Simulation summary

Within r2SCAN+rVV10 with HSE06 band edges, Mg₂PN₃(100) covered by Cu(111) (remark: this method failed a lab check: a barrier's change between two metals on one substrate) is found to have an n-type SBH of 3.36 eV and a p-type SBH of 1.79 eV.

Within r2SCAN+rVV10, Ba₂ZrO₄(001) on top of AlInP₂(100) [zincblende (110)] is found to have an ideal work of separation of 0.807 J/m^2, a shortest nearest-neighbour distance across the interface of 1.73 Å and a potential step due to the interface dipole of -2.63 eV.

P-31m PbSb2O6(11-20) on P42/mnm TiO2(101) was studied in r2SCAN+rVV10, where its ideal work of separation equals 1.38 J/m^2, its shortest nearest-neighbour distance across the interface equals 1.93 Å and its potential step due to the interface dipole equals -0.266 eV.

Within HSE06 + spin-orbit coupling, the GaAs–GaAsSb (Sb content 6.25%) heterointerface, coherently strained to (001)-oriented GaAs₀.₉₃₇₅Sb₀.₀₆₂₅ is found to have a conduction band offset E_c(GaAs₀.₉₃₇₅Sb₀.₀₆₂₅) − E_c(GaAs) of -0.0570 eV, a valence band offset E_v(GaAs) − E_v(GaAs₀.₉₃₇₅Sb₀.₀₆₂₅) of -0.0707 eV, a calculated bandgap of GaAs of 1.23 eV and a calculated bandgap of GaAs₀.₉₃₇₅Sb₀.₀₆₂₅ of 1.11 eV.

CsPbCl₃(100) with a SiS₂(010) overlayer was studied in r2SCAN+rVV10 with HSE06 band edges, where its valence band offset E_v(SiS₂) − E_v(CsPbCl₃) equals -2.11 eV and its conduction band offset E_c(SiS₂) − E_c(CsPbCl₃) equals 0.211 eV.

Within r2SCAN+rVV10, Sr₂B₂O₅(001) on top of Cu₃VSe₄(110) is found to have an ideal work of separation of 0.871 J/m^2, a shortest nearest-neighbour distance across the interface of 1.90 Å and a potential step due to the interface dipole of -0.893 eV.

Be₂C(111) on top of BP(111)B was studied in r2SCAN+rVV10, where its ideal work of separation equals 2.40 J/m^2, its shortest nearest-neighbour distance across the interface equals 1.62 Å and its potential step due to the interface dipole equals -1.17 eV.

Er₃Si₅ on top of InGaAs₂(001) was studied in r2SCAN with HSE06 band edges (remark: this method failed a lab check: a barrier's change between two contacts on one III–V crystal; this method failed a lab check: a barrier's change between two nitrides or other such compounds on Si or Ge; 4f levels left out), where its n-type SBH equals -0.355 eV and its p-type SBH equals 0.874 eV.

Within r2SCAN+rVV10, PtCoO₂(01-12) on top of TiO₂(100) [P4₂/mnm] is found to have a shortest nearest-neighbour distance across the interface of 1.82 Å and a potential step due to the interface dipole of -0.428 eV.

Al(111) on top of Ba₃As₂O₈(0001) was studied in r2SCAN+rVV10 (remark: this method failed a lab check: work of separation), where its ideal work of separation equals 0.332 J/m^2.

Within r2SCAN+rVV10, Fm-3m Cu(100) on Cmce FeSi2(010) (remark: this method failed a lab check: work of separation) is found to have an ideal work of separation of 3.10 J/m^2.

Within r2SCAN+rVV10, YP(100) on top of BeSe(110) (remark: this method failed a lab check: work of separation) is found to have an ideal work of separation of 0.332 J/m^2.

Within r2SCAN+rVV10 with HSE06 band edges, the As(01-12)/ML antimonene contact (remark: this method failed a lab check: a barrier's change between two contacts, against spectra) is found to have an n-type SBH of 0.792 eV and a p-type SBH of 0.677 eV.

Ibam SiS2(010) on F-43m ZnTe(110) was studied in r2SCAN+rVV10 with HSE06 band edges, where its valence band offset E_v(SiS₂) − E_v(ZnTe) equals -1.56 eV and its conduction band offset E_c(SiS₂) − E_c(ZnTe) equals 0.284 eV.

Within r2SCAN+rVV10 with HSE06 band edges, Sr₃P₄(110) with a CrN(100) overlayer is found to have a valence band offset E_v(CrN) − E_v(Sr₃P₄) of -0.175 eV and a conduction band offset E_c(CrN) − E_c(Sr₃P₄) of -0.0575 eV.

Within r2SCAN+rVV10, ScAlN₂(010) [wurtzite (10-10)] on top of BP(100) is found to have a shortest nearest-neighbour distance across the interface of 1.44 Å and a potential step due to the interface dipole of -4.00 eV.

the GaAs–Al₀.₅₆₂₅Ga₀.₄₃₇₅As₀.₆₂₅Sb₀.₃₇₅ heterointerface, coherently strained to (001)-oriented GaAs was studied in HSE06 + spin-orbit coupling, where its conduction band offset E_c(Al₀.₅₆₂₅Ga₀.₄₃₇₅As₀.₆₂₅Sb₀.₃₇₅) − E_c(GaAs) equals 0.267 eV, its valence band offset E_v(GaAs) − E_v(Al₀.₅₆₂₅Ga₀.₄₃₇₅As₀.₆₂₅Sb₀.₃₇₅) equals -0.300 eV, its calculated bandgap of GaAs equals 1.30 eV and its calculated bandgap of Al₀.₅₆₂₅Ga₀.₄₃₇₅As₀.₆₂₅Sb₀.₃₇₅ equals 1.27 eV.

MgCl₂/SnSe₂ bilayer was studied in r2SCAN+rVV10, where its interface binding energy equals 9.90 meV/Å², its separation between the two sheets equals 3.51 Å and its interface dipole barrier equals -0.0731 eV.

Within r2SCAN meta-GGA, TiTaC2 [P4/mmm] is found to have a shear modulus of 229 GPa and a Young modulus of 550 GPa.

Within r2SCAN+rVV10, HfSi₂(021) on top of BaMgF₄(010) (remark: this method failed a lab check: work of separation) is found to have an ideal work of separation of 0.310 J/m^2.

Within DFT (PBEsol), rock-salt HfN [Fm-3m] (partner: Mg(0001)) is found to have a work of adhesion to Mg(0001) (PBEsol) of 1.17 J/m^2, a wetting ratio W_ad/2γ with Mg(0001) (PBEsol) of 0.931 and a γ_int with Mg(0001) (PBEsol) of 1.15 J/m^2.

CsCl(100) on top of InP(100), coincidence cell 2 was studied in r2SCAN+rVV10, where its shortest nearest-neighbour distance across the interface equals 2.74 Å and its potential step due to the interface dipole equals -0.811 eV.

KYS₂(0001) on top of cubic ZrO₂(111) was studied in r2SCAN+rVV10, where its ideal work of separation equals 0.206 J/m^2, its shortest nearest-neighbour distance across the interface equals 2.91 Å and its potential step due to the interface dipole equals -0.782 eV.

Within r2SCAN+rVV10 with HSE06 band edges, R-3m RbLuO2(0001) on R-3 CrGeTe3(0001) is found to have a valence band offset E_v(RbLuO₂) − E_v(CrGeTe₃) of -0.416 eV.